Computed values

| Crystal | Space group | System | Method | Remark | Result |
|---|---|---|---|---|---|
| monoclinic hafnium oxide | - | pair made of silicon at the hafnium position and lutetium at the hafnium position, in its lowest form at each charge | HSE06 hybrid DFT | not checked against measurements | relaxation volume (charge -1, Fermi level at the valence band top) 5.3 Å³; relaxation volume (charge -1, Fermi level at the conduction band bottom) 5.2 Å³; slope of the formation energy with tensile biaxial strain in the (001) plane (charge -1, Fermi level at the valence band top) -44 meV/%; slope of the formation energy with tensile strain under uniaxial stress along [100] (charge -1, Fermi level at the valence band top) -115 meV/% |
| bare InAs(110) | - | reaction MeOH → OMe* + H* (dissociative adsorption), 1.57 nm² cell | HSE06-D3(BJ)//r2SCAN+rVV10 | r2SCAN+rVV10 missed its lab check on barriers | activation barrier (from the adsorbed state) 1.68 eV; transition-state energy (relative to the separated reactants) 0.81 eV; reverse barrier 0.52 eV |
| hexagonal gallium nitride | - | pair made of phosphorus at the nitrogen position and iron at the gallium position, charge -1, spin 2, about Cs symmetry, nucleus: Ga with 3 N at 1.95 Å and 1 P at 2.20 Å, 3.75 Å from the atom with the most spin | r2SCAN on HSE06 geometries | the isotropic part lacks core polarization; in a test radical the isotropic part was over 25% off the all-electron value | isotropic ⁶⁹Ga hyperfine coupling a -15.0 MHz; axial ⁶⁹Ga hyperfine coupling b (A∥ = a + 2b) 0.29 MHz |
| single Ga atom on Se-deficient freestanding monolayer InSe, one Se atom removed from the top surface | - | - | RPBE on r2SCAN+rVV10 geometries | not checked against measurements; a trap on the path costs more to leave | barrier to pass through the sheet from where it lands (from above) 1.55 eV; barrier to pass through the sheet from where it lands (from below) 1.67 eV |
| wurtzite aluminum nitride | - | pair made of yttrium at the aluminum position and germanium at the aluminum position, charge 0, spin 1/2, about C1 symmetry | PBEsol on HSE06 geometries | this charge is never the stable one | net spin on all the Al atoms 0.17 electrons; net spin on all the Ge atoms 0.24 electrons; net spin on all the N atoms 0.48 electrons; net spin on all the Y atoms 0.10 electrons |
| Be-substituted GaP (F-43m, 3.12% Be occupancy on the Ga site, 7.7×10²⁰ cm⁻³) | - | periodic array of neutral dopants, at the undoped r2SCAN lattice, no spin-orbit coupling | LAK on r2SCAN geometries | the same calculation in HSE06 missed its lab check | optical effective mass of the holes 0.493 m_e; unscreened plasma energy 1.47 eV |
| the reaction MoF6* + B* → MoF5* + BF* on Mo(110) precovered with 23.2 B per nm² | - | 1.12 nm² cell | r2SCAN+rVV10//rev-vdW-DF2 | the same calculation in rev-vdW-DF2 missed its lab check on clean surfaces' barriers; the path's real top is probably higher; only an estimate, as no saddle converged | activation barrier from the separately adsorbed reactants 0.46 eV |
| beta-silicon nitride | - | pair made of phosphorus at the silicon position and magnesium at the silicon position, charge +1, spin 1, about C1 symmetry, nucleus: P with 4 N at 1.57 to 1.69 Å, part of the defect, 3.58 Å from the atom with the most spin | r2SCAN on HSE06 geometries | - | net spin on the atom (in its Voronoi cell) 0.001 electrons |
| rutile titanium dioxide | P4_2/mnm, No. 136 | ruthenium at the titanium position, charge -1, spin 1/2, about D2h symmetry, nucleus: Ru with 6 O at 2.00 to 2.05 Å, part of the defect and with the most spin | r2SCAN on HSE06 geometries | transition-metal guests' couplings missed their lab check; the orbital term is left out, and may be large | isotropic ¹⁰¹Ru hyperfine coupling a 84.4 MHz; axial ¹⁰¹Ru hyperfine coupling b (A∥ = a + 2b) 26.6 MHz |
| reaction SiH3CH3* → SiH2CH3* + H* on Si-terminated CoSi2(111) precovered with 2.7 Me-amd per nm² | - | 1.49 nm² cell, Me-amd: N,N'-dimethylacetamidinate | r2SCAN+rVV10//rev-vdW-DF2 | not checked against measurements; the layer rearranges into a lower form than its reference; an adsorbed state may be short-lived; the layer has a lower arrangement that the search missed | reaction energy (each species adsorbed separately) -0.92 eV |
| SiH(NMe2)3 adsorbed on bare In0.5Ga0.5As(110) | - | coverage 0.69 per nm², intact | r2SCAN+rVV10 | this method missed its lab check; the alloy is an ordered stand-in | adsorption energy (negative if bound) -1.08 eV |
| C vacancy near the nitrided SiO2/4H-SiC interfaces on both polar faces | - | 0.8 Å into the 4H-SiC from interface 2, the C face, (000-1), of 4H-SiC against nitrided SiO2, at a site bonded to 1 O + 3 Si | HSE06 hybrid DFT | one site in one model | net spin moment (charge state -1) 1 μB; shortest distance across the vacancy, O-Si (charge state -1) 1.66 Å; largest Hirshfeld spin of one atom, on Si (charge state -1) 0.24 μB |